When NbVPd8 in Cmmm is calculated with PBEsol+DMFT, the largest lasting magnetic moment of any d shell in the paramagnetic regime is 0.746 Bohr magnetons, the max. instantaneous d moment is 2.053 Bohr magnetons and the mass enhancement m*/m is 1.290.